Calculated properties

Q: What does r2SCAN give for LiRuCd2 (Fm-3m) (fixed LiRuGa2 cell)?
A: The near-Fermi-level density of states (DOS, window half-width ≈ 0.2 eV) is 0.405 states/eV per atom and the mean carrier speed at the Fermi energy is 5.948 10⁵ m/s.

Q: What does PBE+D3(BJ) give for ordered ZrS0.5Se1.5 (P3m1)?
A: The K_0 is 37 GPa.

Task: estimate the LDA result for Ru2PtNi (P3m1) ((0001) biaxial strain, ε = -0.5%).
Answer: mean carrier speed at the Fermi energy 3.192 10⁵ m/s

Task: estimate the MACE-MPA-0 (machine-learned potential) result for ordered W0.5Mo0.5N (P3m1).
Answer: C44 41.06 GPa, Voigt-Reuss-Hill Poisson ratio ν_VRH 0.382, speed of sound (longitudinal, polycrystalline) 5.019 km s⁻¹, transverse elastic wave velocity in the polycrystal 2.193 km s⁻¹ and Θ_D (elastic) 323.5 K

Q: What does LDA give for Na3OI (Pm-3m) ((001) biaxial strain, ε = +2.4%)?
A: The mean atomic volume is 20.0 Å3/atom.

Q: What does SevenNet-0 (machine-learned potential) give for SnSiO4 (C2) (+1.6% uniaxial strain along [010], other dimensions held)?
A: The strain energy is 0.643 meV per atom and the uniaxial stress (tension positive) is 0.686 GPa.

Q: What does HSE06@PBE give for GeBi3SbTe7 (P3m1) (remark: doubtful: the step to a band edge, which was taken from another method's bands, may not hold here)?
A: The calculated lowest direct bandgap is 0.550 eV.

Q: What does PET-OMat-S (machine-learned potential) give for AgInV2O6 (P4/mmm)?
A: The mean atomic volume is 11.5 Å3/atom.

Q: What does PBE+D3(BJ) give for tin(IV) sulfide (I-42d)?
A: The E_f is -0.42 eV per atom.
Experiment gives SnS2 (P-3m1) a formation enthalpy of -153.6 kJ/mol (298 K).

Q: What does r2SCAN give for RbLiMnF6 (Imma)?
A: The net magnetic moment μ is 0.33 μB per atom.

Q: What does SevenNet-0 (machine-learned potential) give for Y3InN4 (R-3m)?
A: The K_0 is 140 GPa.

Q: What does PBE give for Ni3Ag3Al2 (Pmm2)?
A: The calculated E_g is 0.00 eV.

Task: estimate the SCAN result for ordered Sc0.2Ga0.4Al0.4N (R3m) (under 2.5 GPa).
Answer: mean atomic volume 11.4 Å3/atom

Q: What does LDA give for Ru2Cu (I4/mcm) (remark: doubtful: it includes the strain energy of another functional's geometry)?
A: The E_f is 0.48 eV per atom.

Q: What does PBEsol give for Ge2HfN4 (Pm) (under biaxial strain of +4.5% in the (010) plane, other dimensions fixed) (remark: doubtful)?
A: The reciprocal of the direction-averaged inverse hole effective mass is 1.573 m_e and the strain energy is 56.97 meV per atom.

Task: estimate the PBEsol result for RhCu (P-6m2).
Answer: E_f 0.11 eV per atom